Simulation summary

With RPBE//rev-vdW-DF2, we obtain for the reaction Ir(C2H4)2(acac)(g) + AlH3(N(CH3)3)(g) → Ir(s) + AlH2(acac)(g) + N(CH3)3(g) + 2 C2H4(g) + 1/2 H2(g) (acac: acetylacetonate) (remark: this method missed its lab check, putting depositions too far uphill) a ZPE-uncorrected reaction energy (electronic energies only) of -1.85 eV, a free energy change of the reaction at 200 °C, 1 bar of each gas of -3.84 eV, a free energy change of the reaction at 300 °C, 1 bar of each gas of -4.21 eV and a free energy change of the reaction at 400 °C, 1 bar of each gas of -4.59 eV. Calculations on an excess hydrogen atom in a-Ti₃₅Si₂₂N₄₃ (in one cell, at the highest saddle of the easiest endless path, with nearby atoms N 1.41, Ti 1.82, Ti 2.19 Å away, without zero-point energy) with PBEsol on rescaled r2SCAN geometries (remark: not checked against measurements; for H in metallic glasses such barriers are mostly above the measured ones; a learned potential made the glass) yield an activation energy for permeation per atom relative to H₂ gas of 0.77 eV and an Ea,diff of 1.38 eV. Calculations on a shorted capacitor of tetragonal (P4mm) PbTiO3 (001) between RuO2-ended SrRuO3(001) electrodes (13 cation planes thick, ending in PbO, cubic perovskite SrRuO3 strained to fit the film, abrupt single-domain model) with RPBE on r2SCAN+rVV10 geometries (remark: not checked against measurements; a band edge is near the Fermi level in r2SCAN+rVV10, so carriers may spill into the film) yield an electric field in the film perpendicular to the interfaces (positive in the polarisation direction) of -4.1 MV/cm. With r2SCAN+rVV10, we obtain for the reaction PhSH → SPh* + H* (by S-H scission; PhSH = benzenethiol) on a-HfO₂ (6.7 OH/nm²) (lateral cell area: 1.19 nm²) (remark: one patch of a glass that a learned potential made) a H–O bond length of the newly formed bond in the product of 1.07 angstrom and a S–Hf bond length of the newly formed bond in the product of 2.71 angstrom. With PBEsol on r2SCAN+rVV10 geometries, we obtain for Ga/F co-doped CaTiO₃ perovskite (1 Ga replacing Ti and 1 F replacing O per 8 f.u.) (minimum-energy configuration among those sampled, fully optimized, P1 symmetry, a ≤ b ≤ c in pseudocubic notation) (remark: not checked against measurements) an avg. Ga Born effective charge (BEC, aa component) of 4.26 e, a mean Ga BEC along b of 4.29 e, an avg. Ga Born effective charge (BEC, cc component) of 3.42 e, an avg. O Born effective charge (BEC, aa component) of -3.00 e, a mean O BEC along b of -3.00 e and an avg. O Born effective charge (BEC, cc component) of -2.87 e. Calculations on a Ga atom (with a share of the trapped electrons; neighbours O at 1.86, 1.86 and 2.10 Å; nearest metal Ga at 2.38 Å; 2.36 Å from the defect) at interstitial H (charge -1; as a hydroxyl; nearest metals Ga at 2.4 Å, Ga at 2.4 Å, Ga at 2.5 Å, Ga at 2.5 Å and Ga at 2.6 Å) in amorphous Ga-Zn-O with Ga:Zn = 2:1 with HSE06 on r2SCAN geometries (remark: such values missed their lab check; a learned potential made the glass; metals trap two of the electrons, and in HSE06 such forms are almost never as stable as charge +1) yield a C_Q(⁷¹Ga) of 35.2 MHz and a ηQ of 0.18. With r2SCAN+rVV10, we obtain for the reaction O-AlCl2* + H2O + H2O → O-AlCl(OH)* + HCl + H2O (co-reactant's ligand exchange; following O-H* + AlCl3 → O-AlCl2* + HCl; the grafted Al is bonded to one O and one OH of the surface) on α-cristobalite SiO2(101) with 4.9 single silanols per nm² (1.63 nm² cell) (remark: the saddle covers only part of the step) a lower bound on the imaginary vibrational wavenumber of the transition state of 51 cm^-1. With r2SCAN+rVV10, we obtain for the band of the bend of GeH bonded to three Ge (6 modes per cell) at the reacting site after the step O-H* + HfCl4 → O-HfCl3* + HCl on Ge(100)-(2×1) with coadsorbed OH and H (one pair per dimer, all OH along one edge of the dimer row) (lateral cell size 1.3 nm²) (remark: not checked against measurements; this method's intensities are noisy on Si and Ge, and weak ones by twofold or more; the product may have lower forms) an infrared intensity per cell for polarization perpendicular to the surface of 1.5 km/mol. Calculations on the reaction SiH4(g) → SiH3* + H* (dissociative adsorption) at the two atoms of one dimer (bare Si and bare Si) on bare Si(001)-2×1 surface with one Ge atom buried just below the reaction site (2.36 nm² slab cell) with r2SCAN+rVV10 yield a transition-state interatomic distance of the Si–Si bond made in the reaction of 2.79 angstrom, a d(H–Si) at the TS (bond formed) of 1.60 angstrom, a R(Si-H) in the transition-state geometry, bond broken of 1.72 angstrom and a lower bound on the imaginary vibrational wavenumber of the transition state of 170 cm^-1. Calculations on a lithium substitutional on zinc (LiZn) in IGZO (InGaZnO₄) in P2/m (Ga/Zn row ordering, 0 charge state, spin-1/2, near-C1 symmetry) with r2SCAN on HSE06 geometries yield a total spin-up minus spin-down population of the Ga atoms of -0.02 electrons, a total spin-up minus spin-down population of the In atoms of 0.00 electrons, a total spin-up minus spin-down population of the Li atoms of -0.01 electrons, a total spin-up minus spin-down population of the O atoms of 1.01 electrons and a total spin-up minus spin-down population of the Zn atoms of 0.01 electrons. Calculations on O–P bond cleavage in adsorbed PO, leaving O* and P*, on NiSi(111) with mixed Ni/Si termination with rev-vdW-DF2 (remark: this method missed its lab check; no saddle, as the path falls straight to the products) yield a top of the proposed energy profile, referenced to the adsorbed reactant of 0.25 eV. With harmonic transition-state theory on RPBE//rev-vdW-DF2, we obtain for cleavage of hydrogen from surface-bound CH₃CH₂CH₂C, with CH₃CH₂CHC and H both staying adsorbed, on θ-CuAl₂(001) terminated by aluminum (remark: the surface itself rearranges) a log10 k_fwd (s⁻¹) at 200 °C of 1.5, a log10 k_fwd (s⁻¹) at 300 °C of 3.5, a log10 k_fwd (s⁻¹) at 400 °C of 5.0 and a lg(k_rev/s⁻¹) at 300 °C, site-normalised, unit coverages of 7.7. With HSE06-D3(BJ)//r2SCAN+rVV10, we obtain for the reaction O-H* + MoO2Br2 → O-MoO2Br* + HBr on Cu₂O(100) with a bridging OH density of 5.6 nm⁻², as a model of the native oxide on Cu (lateral cell area: 1.43 nm²) (remark: r2SCAN+rVV10 missed its lab check on barriers; an electron probably moves on adsorption; the path was followed in a higher electronic state) an activation energy from the adsorbed state of 0.76 eV. Calculations on the surface reaction NHN_ads → N₂_ads + H_ads on HfN(100), Hf/N termination with r2SCAN+rVV10//rev-vdW-DF2 (remark: the same calculation in rev-vdW-DF2 missed its lab check; the program warned about an electronic state) yield an Ea from the adsorbed reactant of 0.91 eV. Calculations on adsorbed TaCl₃ on Al-terminated Al₃Ta(110) with rev-vdW-DF2 yield a nearest-neighbour distance from adsorbate Ta to surface Ta of 2.65 angstrom, a closest Ta(ads)–Al(surf) contact of 2.76 angstrom, a closest Cl(ads)–Al(surf) contact of 2.36 angstrom and a longest Ta–Cl bond in the adsorbed species of 2.60 angstrom. Calculations on a Ga atom (neighbours O at 1.82, 1.88, 1.89 and 1.92 Å; nearest metal Ga at 3.15 Å; 4.19 Å from the defect) at an O vacancy (charge +1; the missing O was bonded to 3 Ga; nearest metals Ga at 1.8 Å, Ga at 1.8 Å, Ga at 2.8 Å, Ga at 3.1 Å and Ga at 3.6 Å) in amorphous Ga2O3 with HSE06 on r2SCAN geometries (remark: not checked against measurements; a learned potential made the glass; this method's Ga and In couplings were 30 to 70% too small in two measured radicals; the isotropic part lacks core polarization; this form is never the stable one in HSE06) yield an A_iso(⁶⁹Ga) of 60.7 MHz, a ⁶⁹Ga principal HFCC (smallest in magnitude) of 57.6 MHz, a ⁶⁹Ga hyperfine coupling Ayy (intermediate-magnitude principal value) of 57.8 MHz and a principal ⁶⁹Ga hyperfine coupling constant of largest magnitude of 66.6 MHz.